Within ωB97X-D3(BJ), gaseous TiEtCl3 (name: trichloro(ethyl)titanium) is found to have a centre-to-ligand Ti–C distance of 2.012 angstrom, a centre-to-ligand Ti–Cl distance of 2.182 angstrom, a C–Ti–Cl angle of 104 deg, a smallest ∠(Cl–Ti–Cl) of 114 deg and a widest Cl–Ti–Cl angle of 115 deg.
the TS of the silylation Ti(CH₃)Cl₃(g) + SiH₄(g) → Ti(SiH₃)Cl₃(g) + CH₄(g) (singlet path) was studied in ωB97X-D3(BJ), where its breaking Ti–C bond length equals 2.23 angstrom, its Ti-C Mayer bond order (breaking bond) equals 0.77, its breaking H–Si bond length equals 1.77 angstrom, its H-Si Mayer bond order (breaking bond) equals 0.34, its d(Ti–Si) of the forming bond equals 2.71 angstrom and its Ti–Si Mayer bond order (forming bond) equals 0.58.